WC gives cubic perovskite potassium cadmium fluoride a G_VRH of 21.91 GPa, an aggregate Young's modulus Y (VRH) of 58.76 GPa, an elastic stiffness constant C11 of 119.3 GPa, an elastic stiffness constant C12 of 32.59 GPa and an elastic stiffness constant C44 of 13.36 GPa.